DFT results

DFT (LDA) predicts that the (110) surface of RhCo3 (P4/mmm) (5.4 Å film) has a net magnetization of 1.44 Bohr magnetons per atom.
DFT (r2SCAN) predicts that Ru2RhCo4 (Cm) has a net magnetization of 1.20 Bohr magnetons per atom.
hybrid DFT (HSE06) gives a (001) film of BaY3Ru (about 13 Å thick (on the ordered crystal's own axes), with Sr for the outermost Ba) a net magnetization of 0.12 Bohr magnetons per atom.
DFT-PBEsol gives the (101) face of BaGd2PdO5 (P4/mbm) (film 8.7 angstroms in thickness) a net magnetization of 1.56 Bohr magnetons per atom.
hybrid DFT (HSE06) predicts that a thin film exposing the (10-10) face of Ta2Fe3Co (≈12-Å-thick layer with the outermost Fe substituted by Mn, indices in the ordered crystal's lattice basis) (remark: doubtful: the cells may be in different spin or electronic states, so their differences needn't come from the stated change) has a net magnetization of 1.55 Bohr magnetons per atom.
DFT (r2SCAN) predicts that FeCoPt6 (Fm-3m) has a net magnetization of 0.93 Bohr magnetons per atom.
hybrid DFT (HSE06) gives the (100) face of Fe2Pt2Pd5 (C2/m) (film 8.2 angstroms in thickness) a net magnetization of 1.13 Bohr magnetons per atom.
hybrid DFT (HSE06) predicts that Co2Pt (I4/mmm) has a net magnetization of 1.47 Bohr magnetons per atom.